First-principles data

Formula  Space group  Case  Theory  Remark  Result
anatase TiO2  I41/amd  N on O's site, net spin 1 μB at charge +2 and 0 μB at charge +1, in a metastable form at charge +2  HSE06 + one-dimensional multiphonon theory  one charge is never the lowest (negative U); the host also self-traps holes; from an extrapolated curve; such values missed their lab check badly, and real capture can be far faster  direct nonradiative multiphonon hole capture cross section at T = 300 K, initial charge state +1 9.3e-19 cm²; direct nonradiative multiphonon hole capture cross section at T = 150 K, initial charge state +1 1.7e-19 cm²; direct nonradiative multiphonon hole capture cross section at T = 450 K, initial charge state +1 3.5e-18 cm²; hole capture coefficient Cp at 300 K by direct multiphonon capture, initial charge state +1 9e-12 cm³/s; thermal activation energy of σp near 300 K, hole capture by the defect in charge state +1 0.08 eV
IGZO  #10  (V_{Ga} + Hf_{In}) complex, cation-ordered model, 6-fold O-coordinated In site, mean neighbour distance 2.19 Å, spin moment 1 μB at charge +1 and 2 μB at charge 0, higher-energy local minimum at charge +1  HSE06 + one-dimensional multiphonon theory  may be a broken-symmetry spin state; one charge is never the lowest (negative U); from an extrapolated curve; such values missed their lab check badly, and real capture can be far faster  direct nonradiative multiphonon hole capture cross section at T = 300 K, initial charge state 0 2.8e-15 cm²; direct nonradiative multiphonon hole capture cross section at T = 150 K, initial charge state 0 2.2e-15 cm²; direct nonradiative multiphonon hole capture cross section at T = 450 K, initial charge state 0 3.1e-15 cm²; hole capture coefficient Cp at 300 K by direct multiphonon capture, initial charge state 0 2.3e-08 cm³/s; thermal activation energy of σp near 300 K, hole capture by the defect in charge state 0 0.01 eV
diamond (carbon)  -  (H_{i} + As_{C}) complex, total magnetic moment 0 μB for q = +2 and 1 μB for q = +1  HISS + one-dimensional multiphonon theory with HSE06 coupling  the pair isn't bound at some charges; from an extrapolated curve; other routes probably dominate; such values missed their lab check badly, and real capture can be far faster  σn(T = 300 K) for direct multiphonon capture of an electron at a defect of charge +2 6.8e-19 cm²
α-alumina  #167  point defect W_{Al}, total magnetic moment 1 μB for q = -2 and 0 μB for q = -3  r2SCAN + one-dimensional multiphonon theory with HSE06 coupling  one charge is never the lowest (negative U); one vibration describes it poorly; a lower state was found; depends on where the coupling is taken; such values missed their lab check badly, and real capture can be far faster  σn(T = 300 K) for direct multiphonon capture of an electron at a defect of charge -2 1.3e-24 cm²
aluminum nitride  -  point defect Ta_{Al}, total magnetic moment 1 μB for q = +1 and 2 μB for q = 0  DD-r2SCAN + one-dimensional multiphonon theory with HSE06 coupling  the carrier changes its orbital on the way; other routes probably dominate; depends on where the coupling is taken; such values missed their lab check badly, and real capture can be far faster  σn(T = 300 K) for direct multiphonon capture of an electron at a defect of charge +1 1e-20 cm²
bixbyite indium oxide  -  (V_{In} + Mo_{In}) complex, In sites with 6 O ligands, mean bond length 2.18 Å, and 6 O ligands, mean bond length 2.19 Å, net spin moment 1 μB when the charge is +1 and 0 μB when it is 0  DD-r2SCAN + one-dimensional multiphonon theory with HSE06 coupling  one charge is never the lowest (negative U); other routes probably dominate; such values missed their lab check badly, and real capture can be far faster  σn(T = 300 K) for direct multiphonon capture of an electron at a defect of charge +1 3.3e-15 cm²
tetragonal strontium titanate  -  point defect Re_{Ti}, total magnetic moment 0 μB for q = +3 and 1 μB for q = +2  r2SCAN + one-dimensional multiphonon theory with HSE06 coupling  the carrier changes its orbital on the way; depends on the cell's size; may include a distortion of the host itself; depends on where the coupling is taken; such values missed their lab check badly, and real capture can be far faster  direct nonradiative multiphonon hole capture cross section at T = 300 K, initial charge state +2 4.7e-19 cm²
ferroelectric orthorhombic hafnium oxide  -  point defect Mg_{Hf}, total magnetic moment 0 μB for q = 0 and 1 μB for q = -1  r2SCAN + one-dimensional multiphonon theory with HSE06 coupling  one charge is never the lowest (negative U); one vibration describes it poorly; other routes probably dominate; such values missed their lab check badly, and real capture can be far faster  direct nonradiative multiphonon hole capture cross section at T = 300 K, initial charge state -1 4.7e-22 cm²
gallium nitride  -  (V_{N} + Fe_{Ga}) complex, spin state with total moment 5 μB for defect charge +3 and 4 μB for defect charge +2, metastable form of the defect at charge +2  HSE06 + one-dimensional multiphonon theory  other routes probably dominate; the repulsion is overstated; such values missed their lab check badly, and real capture can be far faster  direct nonradiative multiphonon hole capture cross section at T = 300 K, initial charge state +2 7.7e-23 cm²; direct nonradiative multiphonon hole capture cross section at T = 450 K, initial charge state +2 8.8e-22 cm²; hole capture coefficient Cp at 300 K by direct multiphonon capture, initial charge state +2 7.7e-16 cm³/s; thermal activation energy of σp near 300 K, hole capture by the defect in charge state +2 0.18 eV
silicon  -  (Cr_{i} + Ga_{Si}) complex, total magnetic moment 4 μB for q = +1 and 5 μB for q = 0  HSE06 + one-dimensional multiphonon theory  the carrier changes its orbital on the way; from an extrapolated curve; other routes probably dominate; such values missed their lab check badly, and real capture can be far faster  direct nonradiative multiphonon hole capture cross section at T = 300 K, initial charge state 0 2.1e-16 cm²; direct nonradiative multiphonon hole capture cross section at T = 150 K, initial charge state 0 4.4e-17 cm²; direct nonradiative multiphonon hole capture cross section at T = 450 K, initial charge state 0 4.9e-16 cm²; hole capture coefficient Cp at 300 K by direct multiphonon capture, initial charge state 0 3.2e-09 cm³/s; thermal activation energy of σp near 300 K, hole capture by the defect in charge state 0 0.06 eV
hafnon (hafnium silicate)  -  point defect Cu_{Hf}, total magnetic moment 2 μB for q = -1 and 1 μB for q = -2  DD-r2SCAN + one-dimensional multiphonon theory with HSE06 coupling  from an extrapolated curve; other routes probably dominate; such values missed their lab check badly, and real capture can be far faster  direct nonradiative multiphonon hole capture cross section at T = 300 K, initial charge state -2 8.6e-21 cm²
zinc oxide  -  point defect Mo_{Zn}, total magnetic moment 0 μB for q = +4 and 1 μB for q = +3  HISS + one-dimensional multiphonon theory with HSE06 coupling  an unsure charge correction; from an extrapolated curve; other routes probably dominate; such values missed their lab check badly, and real capture can be far faster  σn(T = 300 K) for direct multiphonon capture of an electron at a defect of charge +4 2.7e-22 cm²
4H-silicon carbide  #186  (V_{C} + O_{C}) complex, at the h site of C and the k site of C, spin moment 0 μB in charge state +2 and 1 μB in charge state +1  HISS + one-dimensional multiphonon theory with HSE06 coupling  such values missed their lab check badly, and real capture can be far faster  direct nonradiative multiphonon hole capture cross section at T = 300 K, initial charge state +1 8.6e-21 cm²
hexagonal lanthanum oxide  #164  point defect Co_{La}, total magnetic moment 6 μB for q = +2 and 5 μB for q = +1  r2SCAN + one-dimensional multiphonon theory with HSE06 coupling  the same atoms are lower as another defect; the spin is unsure; one charge would lose its carrier to a band; the host also self-traps holes; from an extrapolated curve; such values missed their lab check badly, and real capture can be far faster  direct nonradiative multiphonon hole capture cross section at T = 300 K, initial charge state +1 2.3e-20 cm²
alpha-tin monoxide  #129  point defect V_{O}, total magnetic moment 1 μB for q = +1 and 0 μB for q = 0  HSE06 + one-dimensional multiphonon theory  one charge is never the lowest (negative U); such values missed their lab check badly, and real capture can be far faster  direct nonradiative multiphonon hole capture cross section at T = 300 K, initial charge state 0 1.4e-16 cm²; direct nonradiative multiphonon hole capture cross section at T = 150 K, initial charge state 0 1.2e-16 cm²; direct nonradiative multiphonon hole capture cross section at T = 450 K, initial charge state 0 1.3e-16 cm²; hole capture coefficient Cp at 300 K by direct multiphonon capture, initial charge state 0 9.3e-10 cm³/s; thermal activation energy of σp near 300 K, hole capture by the defect in charge state 0 0.00 eV
monoclinic zirconia  -  point defect Pb_{Zr}, total magnetic moment 0 μB for q = 0 and 1 μB for q = -1  r2SCAN + one-dimensional multiphonon theory with HSE06 coupling  one charge is never the lowest (negative U); the host also self-traps holes; other routes probably dominate; such values missed their lab check badly, and real capture can be far faster  direct nonradiative multiphonon hole capture cross section at T = 300 K, initial charge state -1 2.2e-23 cm²
zinc telluride  -  point defect H_{i}, total magnetic moment 0 μB for q = +1 and 1 μB for q = 0  DD-r2SCAN + one-dimensional multiphonon theory with HSE06 coupling  one charge is never the lowest (negative U); from an extrapolated curve; such values missed their lab check badly, and real capture can be far faster  σn(T = 300 K) for direct multiphonon capture of an electron at a defect of charge +1 9.8e-14 cm²
zircon-type ZrSiO4  -  point defect F_{O}, spin state with total moment 1 μB for defect charge 0 and 0 μB for defect charge -1, metastable form of the defect at charge 0  r2SCAN + one-dimensional multiphonon theory with HSE06 coupling  one charge is never the lowest (negative U); near or past the s-wave limit, so it only shows fast capture; such values missed their lab check badly, and real capture can be far faster  σn(T = 300 K) for direct multiphonon capture of an electron at a defect of charge 0 1.8e-14 cm²
beta-silicon nitride  -  (P_{Si} + P_{Si}) complex, spin state with total moment 1 μB for defect charge +1 and 0 μB for defect charge 0, metastable form of the defect at charge 0  HSE06 + one-dimensional multiphonon theory  one charge is never the lowest (negative U); depends on where the coupling is taken; such values missed their lab check badly, and real capture can be far faster  direct nonradiative multiphonon hole capture cross section at T = 300 K, initial charge state 0 2.1e-19 cm²; direct nonradiative multiphonon hole capture cross section at T = 150 K, initial charge state 0 8.6e-20 cm²; direct nonradiative multiphonon hole capture cross section at T = 450 K, initial charge state 0 6.4e-19 cm²; hole capture coefficient Cp at 300 K by direct multiphonon capture, initial charge state 0 2.4e-12 cm³/s; thermal activation energy of σp near 300 K, hole capture by the defect in charge state 0 0.06 eV
cubic boron arsenide  -  point defect H_{i}, total magnetic moment 0 μB for q = +1 and 1 μB for q = 0  DD-r2SCAN + one-dimensional multiphonon theory with HSE06 coupling  other routes probably dominate; such values missed their lab check badly, and real capture can be far faster  direct nonradiative multiphonon hole capture cross section at T = 300 K, initial charge state 0 1.9e-18 cm²
gallium arsenide  -  point defect Mo_{i}, total magnetic moment 1 μB for q = +1 and 0 μB for q = 0  HSE06 + one-dimensional multiphonon theory  other routes probably dominate; such values missed their lab check badly, and real capture can be far faster  σn(T = 300 K) for direct multiphonon capture of an electron at a defect of charge +1 5.2e-18 cm²; σn(T = 150 K) for direct multiphonon capture of an electron at a defect of charge +1 3e-19 cm²; σn(T = 450 K) for direct multiphonon capture of an electron at a defect of charge +1 2.7e-17 cm²; direct multiphonon rate coefficient for electron capture at T = 300 K into the defect with initial charge q = +1 2.5e-10 cm³/s; activation energy of the electron capture cross-section near 300 K, charge state +1 0.11 eV
wurtzite beryllium oxide  -  point defect V_{O}, total magnetic moment 0 μB for q = 0 and 1 μB for q = -1  HSE06 + one-dimensional multiphonon theory  one charge is never the lowest (negative U); the carrier changes its orbital on the way; from an extrapolated curve; such values missed their lab check badly, and real capture can be far faster  σn(T = 300 K) for direct multiphonon capture of an electron at a defect of charge 0 4.5e-17 cm²; σn(T = 150 K) for direct multiphonon capture of an electron at a defect of charge 0 6.3e-17 cm²; σn(T = 450 K) for direct multiphonon capture of an electron at a defect of charge 0 3.7e-17 cm²; direct multiphonon rate coefficient for electron capture at T = 300 K into the defect with initial charge q = 0 6.9e-10 cm³/s; activation energy of the electron capture cross-section near 300 K, charge state 0 -0.01 eV
low quartz (silica)  -  (P_{Si} + B_{Si}) complex, spin state with total moment 1 μB for defect charge -1 and 0 μB for defect charge -2, metastable form of the defect at charge -1  r2SCAN + one-dimensional multiphonon theory with HSE06 coupling  one charge is never the lowest (negative U); the pair isn't bound at some charges; one vibration describes it poorly; other routes probably dominate; such values missed their lab check badly, and real capture can be far faster  direct nonradiative multiphonon hole capture cross section at T = 300 K, initial charge state -2 2.6e-22 cm²
HZO  #7  point defect C_{O}, O site, 2 Hf + 2 Zr neighbours at a mean 2.19 Å, net moment 1 μB at charge +5 and 0 μB at charge +4  r2SCAN + one-dimensional multiphonon theory with HSE06 coupling  it has rearranged away from the named sites; one charge is never the lowest (negative U); an unsure charge correction; a lower structure may be missing; the host also self-traps holes; the repulsion is overstated; such values missed their lab check badly, and real capture can be far faster  direct nonradiative multiphonon hole capture cross section at T = 300 K, initial charge state +4 3.1e-21 cm²